DFT results

crystal  case  method  remark  result
the reaction AlClF2* → AlF2* + Cl* on Al-terminated Al3Ti(110)  -  optB88-vdW//rev-vdW-DF2  the same calculation in rev-vdW-DF2 missed its lab check  activation energy from the adsorbed reactant 0.45 eV; apparent activation barrier, referenced to the gas-phase reactant -1.75 eV
CH₃C(CH₂)OH* dissociation to CH₂C(CH₂)OH* + H* at the (111) surface of copper  -  rev-vdW-DF2  not checked against measurements  ΔrE for separately adsorbed species 0.43 eV
amorphous Al2O3 with 7.2 OH per nm²  reaction O-H* + MoO2Br2 → O-MoO2Br* + HBr, 1.11 nm² cell, gas at 10 Pa  transition-state theory on HSE06-D3(BJ)//r2SCAN+rVV10  r2SCAN+rVV10 missed its lab check on sticking probabilities; one patch of a glass that a learned potential made; other bonds change too; the slab has a lower form  common logarithm of the rate coefficient for the reverse process (per second) at 250 °C 8.4; log10 of the probability of reaction per gas-surface collision at 250 °C 0.0
W(110) (clean surface)  reaction Hf(NMe2)4 → C8H23HfN4* + H* (by C-H scission; Hf(NMe2)4 = tetrakis(dimethylamido)hafnium) at a full inhibitor layer of trimethoxy(propyl)silane (bound by Si(nPr)(OMe)3 → SiC5H13O2* + CH2O* + ½ H2; 2.0 per nm²), less one molecule per cell,, cell footprint 1.48 nm², gas pressure set to 10 Pa  transition-state theory on optB88-vdW//r2SCAN+rVV10  not checked against measurements; the reference layer relaxed to a lower form; with estimated vibrations  base-10 logarithm of the per-site net rate in s⁻¹ at 150 °C, assuming no competing reactions 4.1; base-10 logarithm of the per-site net rate in s⁻¹ at 250 °C, assuming no competing reactions 4.1; base-10 logarithm of the per-site net rate in s⁻¹ at 350 °C, assuming no competing reactions 4.0
V_O + S near the interface of a-Al₂O₃ on a-InGaZnO₄  within non-crystalline InGaZnO₄, 0.2 Å from interface no. 1  TASK  one site in one model; a metastable level in HSE06; the glass itself may hold the carrier; the same calculation in HSE06 missed its lab check  (+3/+2) charge transition level above the VBM of amorphous InGaZnO₄ 0.31 eV; (+2/+1) charge transition level above the VBM of amorphous InGaZnO₄ 1.89 eV; (+1/0) charge transition level above the VBM of amorphous InGaZnO₄ 0.79 eV
Ni(EtCp) adsorbed on Ni/Si-terminated NiSi(111)  -  optB88-vdW//rev-vdW-DF2  the same calculation in rev-vdW-DF2 missed its lab check  formation energy w.r.t. Ni(s) + CH₄(g) + H₂(g) 4.93 eV
the reaction Ir(CH3NC(CH3)NCH2)(CO)2* → Ir(CO)2* + CH3NC(CH3)NCH2* on Al/Ir-terminated IrAl(110)  -  RPBE//rev-vdW-DF2  -  activation energy from the adsorbed reactant 0.68 eV
anatase TiO₂ with 1 Ti replaced by Si in a supercell of 8 formula units  (101) film, 0% epitaxial strain, P-42m structure  r2SCAN+rVV10  not checked against measurements  mean Ti–X distance (X = bonded atom) 1.940 Å; shortest Ti–X bond (X = any bonded atom) 1.915 Å; ECN of Ti 5.9; maximum atomic displacement of Ti relative to its ideal position 0.07 Å; mean Si–X distance (X = bonded atom) 1.801 Å; shortest Si–X bond (X = any bonded atom) 1.776 Å